Computed values

Si2N2O (space group Cmc21), F on O's site next to O on N's site, charge +1, spin 1/2, about C1 symmetry, nucleus: O with 2 Si at 1.60 to 1.63 Å, 3.78 Å from the atom with the most spin | r2SCAN on HSE06 geometries (remark: this charge is never the stable one; in a test radical the isotropic part was over 25% off the all-electron value) | ¹⁷O isotropic hyperfine coupling constant: -6.28 MHz | electron–nuclear dipolar coupling constant T for ¹⁷O (A∥ = A_iso + 2T): -0.56 MHz
ScF3(100) at its fivefold site, reaction Sc(OH)* + F* + H2O(g) → Sc(OH)2* + HF(g) at a top Sc atom (originally bonded to 5 F), periodic surface cell, 1.62 nm² in area | RPBE//r2SCAN+rVV10 (remark: not checked against measurements; includes a rearrangement of the surface) | ΔE_uptake of the ligand: 0.66 eV